Calculated properties

Within DFT-PBEsol, Sc₂Hf₃C₄P (#160) is found to have a density of states within about 0.2 eV of the Fermi level of 0.262 states/eV per atom.
niobium(IV) oxide (#194) was studied in DFT (LDA), where its density of states within about 0.2 eV of the Fermi level equals 0.750 states/eV per atom.
AuVO₂ (#166) (+0.75% uniaxial deformation along [0001]) was studied in PBE+D3(BJ), where its density of states within about 0.2 eV of the Fermi level equals 0.399 states/eV per atom, its mean Fermi velocity equals 3.103 10⁵ m/s, its spin polarisation near the Fermi level equals 75.33 %, its largest spin moment on one atom equals 0.969 μB, its energy relative to the unstrained cell equals 0.006 meV/atom and its uniaxial stress, positive in tension equals 0.342 GPa.
HfZrTiN₃ (#156) (-1% uniaxial deformation along [0001]) was studied in DFT-PBEsol, where its density of states within about 0.2 eV of the Fermi level equals 0.338 states/eV per atom, its energy relative to the unstrained cell equals 1.150 meV/atom and its uniaxial stress, positive in tension equals -3.390 GPa.
Ag₂PbSnS₄ (#12) (-1.6% uniaxial deformation along [100]) was studied in DFT-PBEsol, where its density of states within about 0.2 eV of the Fermi level equals 0.216 states/eV per atom, its energy relative to the unstrained cell equals 1.005 meV/atom and its uniaxial stress, positive in tension equals -0.955 GPa.
CdCu (Amm2) (on the lattice of AuCu) was studied in DFT-PBE, where its density of states within about 0.2 eV of the Fermi level equals 0.308 states/eV per atom and its mean Fermi velocity equals 12.34 10⁵ m/s.
indium monoarsenide (#12) (at the lattice parameters of InSb) was studied in DFT-PBE, where its density of states within about 0.2 eV of the Fermi level equals 0.681 states/eV per atom and its mean Fermi velocity equals 7.978 10⁵ m/s.
Within DFT-PBEsol, NbMoN₂ (#187) (at the lattice parameters of HfMoN₂) is found to have a density of states within about 0.2 eV of the Fermi level of 0.469 states/eV per atom and a mean Fermi velocity of 3.815 10⁵ m/s.
Within DFT-PBE, Ti₄AlC₂Sn (#187) (shear strain of +2.25% between the [112̄0] and [0001] directions) is found to have a density of states within about 0.2 eV of the Fermi level of 0.366 states/eV per atom, an energy relative to the unstrained cell of 2.383 meV/atom and a shear stress of 2.306 GPa.
NbMo (Cmmm) (at 16 GPa) was studied in DFT (LDA), where its density of states within about 0.2 eV of the Fermi level equals 0.550 states/eV per atom and its mean Fermi velocity equals 8.759 10⁵ m/s.
Within DFT-PBE, AgBi3 (Pm-3m) is found to have a density of states within about 0.2 eV of the Fermi level of 0.754 states/eV per atom.
rock-salt holmium monoarsenide (under biaxial strain of +3% in the (110) plane, other dimensions fixed) was studied in revTPSS (remark: not the ground state; doubtful), where its density of states within about 0.2 eV of the Fermi level equals 0.522 states/eV per atom and its spin polarisation near the Fermi level equals -65.30 %.